Simulation summary

formula & symmetry & system & functional & density of states within about 0.4 eV of the Fermi level [states/eV per atom] \\
\hline
W$_{7}$BaO$_{9}$ & P4/mmm & cell parameters taken from BaNb$_{7}$O$_{9}$ & hybrid DFT (HSE06) & 0.464 \\